Calculated properties

Crystal, Symmetry, Theory, Calculated minimum vertical gap between the valence and conduction bands [eV]
In2MgGeN4, Pmn21, HSE06, 2.20